{"compound": "Co6GaGe", "space_group": "Fm-3m", "method": "r²SCAN", "maximum atomic magnetic moment μ_max [μB]": 1.67, "net magnetization [T]": 1.20, "absolute value of the spin polarization at EF [%]": 43, "ferromagnetic stabilization energy relative to the lowest competing magnetic order [meV per magnetic atom]": 59}